Calculated properties

B1WC predicts that ZnBeSe$_{2}$ in P$\bar{4}$m2, No. 115 (+2% uniaxial strain along [001]) has a calculated electronic band gap of 3.28 eV.

GFN1-xTB (tight binding) gives InGaBAlP4 in Pm a lowest zone-centre optic mode frequency (negative when imaginary) of 25.75 cm⁻¹.